Formula, Symmetry, Case, Functional, Remark, Energy of substitution [eV]
Bi₂Sb₄S₂Te₇, P3m1, "Cl at the Te position (site 5 of 7), substituted fraction x = 1/21", HSE06+D3(BJ), doubtful: it includes the strain energy of another functional's geometry, -0.29